r²SCAN+rVV10 gives the band of the bend of SiH bonded to three Si (16 modes per cell) on Si(100)-(2×1), with one H on each dimer atom (1.2 nm² cell) a harmonic vibrational frequency (intensity-weighted average) of 621 cm^-1 and a harmonic wavenumber with deuterium substituted for hydrogen of 455 cm^-1.

DFT-r2SCAN gives the (N_O–H_i) defect complex in quartz (SiO2) [P3221] (charge 0, C1 symmetry, local vibrational mode: the 3rd highest of 3, an asymmetric Si-N-Si stretch, in a phonon gap) (remark: its lab check passed, but had no case like this) a harmonic wavenumber of 1012 cm^-1 and a ν̃_harm (¹⁴N → ¹⁵N at the defect's N) of 997 cm^-1.